1. monoclinic CsCuPTeSe$_{2}$ (space group P2$_{1}$/c, #14), temperature: 300, doping: 20: scattering in proportion to the density of states in r²SCAN with spin-orbit coupling Seebeck coefficient α with DOS-proportional scattering at an n-type carrier density of 10²⁰ cm⁻³ and 300 K -99 uV/K, Seebeck coefficient at 300 K and a hole concentration of 10²⁰ cm⁻³ (scattering rate proportional to the DOS) 91 uV/K
2. Li2LaScMg2Sb4 (space group No. 164), temperature: 300, bands: hse06, doping: 20: Boltzmann transport with scattering in proportion to the density of states (r²SCAN's bands fitted to HSE06's, with spin-orbit coupling) Seebeck coefficient α with DOS-proportional scattering at an n-type carrier density of 10²⁰ cm⁻³ and 300 K -89 uV/K, Seebeck coefficient at 300 K and a hole concentration of 10²⁰ cm⁻³ (scattering rate proportional to the DOS) 20 uV/K